Formula, Space group, System, Theory, Remark, Result
wurtzite AlN, P6₃mc, "substitutional B on the Al site paired with an Al vacancy (B(Al)–V(Al)), charge -2, spin 1/2, about C1 symmetry, nucleus: Al with 4 N at 1.88 to 1.94 Å, 1.94 Å from the atom with the most spin", r2SCAN on HSE06 geometries, -, ²⁷Al CQ 5.08 MHz; site spin magnetisation (Voronoi-cell integration) -0.002 electrons
"V_O near the a-SiO₂/a-InGaZnO₄ interface, model 2", -, "6.6 Å into the amorphous InGaZnO4 from interface 1, total charge +1, reaction: H in the O vacancy → the vacancy + H on a nearby anion", r2SCAN + transition-state theory with a kT/h prefactor, one path at one site in one model; not checked against measurements, "log10(k_forward [s⁻¹]), ZPE included, at 125 °C -4.0; log10(k_forward [s⁻¹]), ZPE included, at 400 °C 3.1"
ZrO2, P42/nmc, interstitial Fe, r²SCAN, this charge state isn't settled, "net atomic charge of Fe from Bader analysis, defect charge state +2 1.18 e"
4H-SiC, -, "substitutional B on the Si site (B(Si)), 4H phase, 1×10²⁰ cm⁻³ defects on Si h sites, charge state -1, without free-carrier scattering", r2SCAN + T-matrix and Boltzmann transport, this method missed its lab check on dopants that give free carriers; the defect's scattering is probably a little low, average inverse relaxation time for phonon-defect scattering at 2 THz (force-constant change ΔK only) 0.0097 ns⁻¹; average inverse relaxation time for phonon-defect scattering at 3 THz (force-constant change ΔK only) 0.054 ns⁻¹; average inverse relaxation time for phonon-defect scattering at 4 THz (force-constant change ΔK only) 0.19 ns⁻¹; average inverse relaxation time for phonon-defect scattering at 6 THz (force-constant change ΔK only) 1.4 ns⁻¹; average inverse relaxation time for phonon-defect scattering at 8 THz (force-constant change ΔK only) 8.0 ns⁻¹; average inverse relaxation time for phonon-defect scattering at 12 THz (force-constant change ΔK only) 38 ns⁻¹